Computed values

A Zn atom (bonded to 4 O; 3.34 Å from the defect) at an O vacancy (charge 0; the missing O was bonded to 3 In and 1 Zn; nearest metals In at 1.5 Å, In at 2.0 Å, Zn at 2.8 Å, In at 2.8 Å and In at 3.3 Å) in amorphous InGaZnO4 of low density (5.24 g/cm³) was studied in HSE06 on r2SCAN geometries (remark: such values missed their lab check; a learned potential made the glass), where its ⁶⁷Zn NMR quadrupolar coupling parameter C_Q equals -23.7 MHz.
Within ωB97X-D3(BJ), the reaction of WCl5 with SiHCl3 to form W(SiCl3)Cl4 and HCl in the gas phase is found to have a W–Cl interatomic distance for the bond that reacts in the first reactant of 2.30 Å, a BO_Mayer(W–Cl) of the reacting bond in reactant 1 of 1.10, a W partial charge in the first reactant (Hirshfeld scheme) of 0.51 e, a H–Si interatomic distance for the bond undergoing reaction in the second reactant of 1.47 Å and a MBO(H–Si) for the reacting bond in the second reactant of 0.94.
the gas-phase reaction MoOF4 → MoOF3 + F was studied in r2SCAN+rVV10//PBE0-D3(BJ), where its enthalpy change for the reaction at 298 K equals 470.4 kJ mol⁻¹.
Within a collision-limit estimate on ωB97M(2)//PBE0-D3(BJ), the gas-phase reaction SbH2(SiH3) → SbH2 + SiH3 (remark: not checked against measurements) is found to have a log10 of the upper limit to the high-pressure-limit rate constant (s⁻¹) at 200 °C of -9.7, a log10 of the upper limit to the high-pressure-limit rate constant (s⁻¹) at 300 °C of -5.0 and a log10 of the upper limit to the high-pressure-limit rate constant (s⁻¹) at 400 °C of -1.8.
Within ωB97M-V//ωB97X-D3(BJ), the CH2Br + F⁺ + 2e⁻ channel in the electron ionization of gas-phase CH2FBr is found to have a thermochemical threshold E_th(0 K) of 22.13 eV.
the splitting of GeCl2(OH)-OGeH3 (GeO2 model cluster) at the Ge–O bond by H2O2 (its O–O bond remaining unbroken) under aqueous conditions (3 extra explicit H2O, [etchant] = 1 M, associative pathway) was studied in ωB97M-V/SMD//B3LYP-D4 (remark: this method missed its lab check), where its electronic energy ΔE of the product complex referenced to the free reactants equals -17.8 kJ mol⁻¹.
Within r2SCAN+rVV10, a freestanding (11-20)-oriented α-Al2O3 (corundum structure, R-3c) film 6 cation layers thick (top and bottom surfaces each with 2 O swapped for as many NH per 36 Å², Miller indices of the 4.8 × 4.8 × 13.0 Å cell) (remark: the same calculation in HSE06 missed its lab check; sensitive to the arrangement of H; the k-mesh can miss a band edge) is found to have an E_vac − E_VBM(bulk) averaged over both surfaces of 6.64 eV.
Within HSE06 + Boltzmann transport with a constant relaxation time, hexagonal HfNiGa (space group #189) (crystal structure from r2SCAN) (remark: the same calculation in r2SCAN missed its lab check on Hall coefficients for a constant mean free path; may not be converged; so anisotropic that a polycrystal's value can lie far from the mean; numerically unsure, as it hardly conducts in one direction) is found to have an ordinary low-field Hall coefficient R_H for B ∥ a at 295 K (negative for electrons) of 0.656 ×10⁻¹⁰ m³/C, an ordinary weak-field Hall coefficient at 295 K with the field along the c axis (negative for electron-like carriers) of 0.221 ×10⁻¹⁰ m³/C and an orientationally averaged weak-field ordinary Hall coefficient at 295 K of 0.511 ×10⁻¹⁰ m³/C.
Within r2SCAN-D4//ωB97X-D3(BJ), gaseous RhCl2Br⁻ (quartet, anion of: bromodichlororhodium) (remark: a ground state's spin is unsure) is found to have a doublet-state electronic energy with respect to the quartet state of 0.06 eV.
Fe on Co's site in CoSi2 (space group Fm-3m) was studied in RPBE + defect scattering theory (remark: not checked against measurements), where its dρ_0/dc (c → 0) equals 1.18 μΩ cm per at.%.
Within ωB97M-V/SMD//B3LYP-D4, the first transition state in the aqueous oxidation of the Si-C bond of Si(OSiH3)3-CH3 (a cluster model of a low-k organosilicate) by H2SO5 (3 further explicit waters, etchant at 1 mol/L, its parts already together, multistep oxidation; at this point: Si-O forms and 2 H transfers) is found to have a Wiberg bond order (WBO) of the silicon–carbon bond to the leaving group of 0.84, an IAO-derived charge of the silicon center of 1.79 e, an IAO charge on the leaving C of -0.90 e and a WBI(Si–O, forming) of 0.24.
Within r2SCAN-D4//ωB97X-D3(BJ), the gas-phase dissociative electron attachment e⁻ + Si(SH)2 → Si(SH) + SH⁻ (remark: not checked against measurements) is found to have a thermochemical threshold E_th(0 K) of 1.27 eV.
Within r2SCAN meta-GGA, W on Ga's site with added H near the interface of amorphous SiO2 on amorphous InGaZnO4 (model 2) (4.0 Å into the a-InGaZnO4 from interface 1) (remark: one site in one model; includes a wider rearrangement of the stack; an unsure charge correction; not checked against measurements) is found to have a ΔE of the passivation reaction with H2 molecules as reference, E_F = midgap of a-InGaZnO4 (ΔE < 0 exothermic) of -0.81 eV.
Within r2SCAN+rVV10, Rh_3 on O-terminated TiN(111), O filling every site of the next N layer (prior to any reaction with the substrate) (remark: this method missed its lab check; rests on an intact structure that is metastable against reacting with the surface; an idealized termination) is found to have an energy of the heaped or upright form less the flat-lying form of 0.43 eV.
orthorhombic Al6Re (space group #63) (r2SCAN cell and atomic positions, with c > a > b) was studied in HSE06 + Boltzmann transport with a constant relaxation time (remark: the same calculation in r2SCAN missed its lab check on Hall coefficients for a constant mean free path; the mean Hall coefficient's sign depends on the scattering that is assumed; so anisotropic that a polycrystal's value can lie far from the mean), where its ordinary low-field Hall coefficient R_H for B ∥ a at 295 K (negative for electrons) equals -0.272 ×10⁻¹⁰ m³/C, its ordinary low-field Hall coefficient R_H for B ∥ b at 295 K (negative for electrons) equals 0.799 ×10⁻¹⁰ m³/C, its ordinary weak-field Hall coefficient at 295 K with the field along the c axis (negative for electron-like carriers) equals -0.945 ×10⁻¹⁰ m³/C and its orientationally averaged weak-field ordinary Hall coefficient at 295 K equals -0.139 ×10⁻¹⁰ m³/C.
A vacancy–vacancy defect pair (V_Si–V_O) in alpha-quartz silicon(IV) oxide (charge +1, spin 1/2, about C1 symmetry, nucleus: Si with 4 O at 1.57 to 1.90 Å, 1.9 Å from the atom with the most spin) was studied in r2SCAN on HSE06 geometries (remark: this charge is never the stable one; the isotropic part lacks core polarization), where its ²⁹Si a_iso equals 13.0 MHz and its b(²⁹Si) (A∥ = a + 2b) equals -0.83 MHz.
Within PBEsol ΔSCF on HSE06 geometries, a Hf atom (bonded to 6 O at 1.98 to 2.43 Å and 1 F at 2.29 Å; bonded to the added F; 2.2 Å into the amorphous HfO2 from the interface) at an O vacancy with added 2 F (charge 0; 0.8 Å into the amorphous HfO2 from the interface) in a stack of a-HfO2/a-InGaZnO4 stack (remark: atoms' shifts narrowly missed their lab check; one small model of the interface; includes a wider rearrangement of the stack; atoms move off their sites; the frozen core made Hf's shifts 21% too large in test molecules) is found to have a Hf 4f chemical shift relative to the same atom in the absence of the defect of -0.13 eV, an initial-state term of ΔE_B(Hf 4f) relative to the same atom in the defect-free model of -0.20 eV and a final-state contribution to the Hf 4f core-level shift relative to the same atom without the defect of 0.07 eV.
Within HSE06 on r2SCAN geometries, an In atom (bonded to 6 O; to 5 O without the defect; 3.27 Å from the defect) at interstitial H (charge -1; as H on metal; nearest metals Ga at 1.6 Å, Zn at 2.1 Å, In at 3.1 Å, Zn at 3.2 Å and In at 3.3 Å) in a-In–Ga–Zn–O with cation ratio In:Ga:Zn = 3:1:2 (remark: such values missed their lab check, which had only other elements; a learned potential made the glass; usually not the lowest form at this charge; includes a lasting rearrangement of the glass) is found to have a quadrupole coupling constant C_Q of ¹¹⁵In of -174 MHz.
Within PBE0-D3(BJ)//ωB97X-D3(BJ), the gas-phase abstraction NbH3Cp2 + OH → NbH2Cp2 + H2O (remark: the same calculation in ωB97M-V missed its lab check on transition metals' reaction enthalpies) is found to have a molar reaction enthalpy Δ_rH at T = 298 K of -231.3 kJ mol⁻¹.
Within HSE06 on r2SCAN+rVV10 geometries, Er-doped layered hexagonal AlN (25% of cation sites, layers held flat) (unstressed, disorder represented by a single Al36Er12N48 quasirandom cell) (remark: this method missed its lab check; 4f levels left out) is found to have a calculated energy gap (counting any defect levels) of 2.79 eV.
Within B3LYP-D4/C-PCM, the third intermediate in the aqueous cleavage of the Si-Sn bond of SiF3-SnH3 (a cluster model of SiGeSn) by HF (3 further explicit waters, etchant at 1 mol/L, associative path; at this point: with the bond broken and a new group on the center) is found to have a Si–Sn distance to the leaving group of 5.269 Å, a Si–O bond distance (new bond) of 1.838 Å and an entering group–reaction centre–leaving group bond angle of 34 deg.
the reaction SiO* → O* + Si* on Si-terminated hexagonal MoSi2(10-11) was studied in r2SCAN+rVV10//rev-vdW-DF2 (remark: the same calculation in rev-vdW-DF2 missed its lab check), where its energy barrier for the surface reaction from the adsorbed initial state equals 0.55 eV and its E_a,app (from the gas-phase reactant) equals -2.51 eV.
Within r2SCAN on r2SCAN+rVV10 geometries, a surface Ru atom (bonded to 9 Ru, and to Cl of the adsorbate; level with the adsorbate-free surface's top heavy atom; one of 5 alike) beside the adsorbed product of the step TaCl5 → TaCl4* + Cl* on bare Ru(0001) surface (at a coverage of 0.99/nm²) (remark: the product may have lower forms) is found to have a Bader effective charge of ruthenium in the ground state of 0.09 e, a Bader charge of Ru with the core hole (hole charge included) of -0.20 e and a peak-to-peak variation of the initial-state ruthenium 3d5/2 shift among like atoms of 0.06 eV.
Within r2SCAN meta-GGA, the anti-phase boundary on the (110) plane in cubic InAs (indium monoarsenide) (space group #216) (translation state displaced in-plane from the ideal structure, recurring with a period of 30 Å) (remark: not checked against measurements; a shift away from the gap comes only from the repetition; the bands overlap) is found to have a calculated narrowing of the energy gap E_g of 0.089 eV, a ΔE_VBM (E_VBM minus that of the perfect crystal) of 0.283 eV and a ΔE_c relative to the perfect crystal (positive = higher in energy) of 0.195 eV.